Computed values

Y3NiAl4 (Im-3m)
functional: WC
remark: doubtful: it includes the strain energy of another functional's geometry
energy of mixing ΔE_mix (reference states: YAl and NiAl, both in space group Pm3̄m): 303.9 meV/atom

YNiAl₂ (P4/mmm)
functional: HSE
remark: doubtful: it includes the strain energy of another functional's geometry
energy of mixing ΔE_mix (reference states: YAl and NiAl, both in space group Pm3̄m): 288.6 meV/atom